Simulation summary

Q: What does MACE-MPA-0 (machine-learned potential) give for RbNa2 [P-3m1] (remark: doubtful: the cell and its end members may not have kept one structure)?
A: The energy of mixing from Rb and Na in the Im-3m structure is 48.35 meV/atom.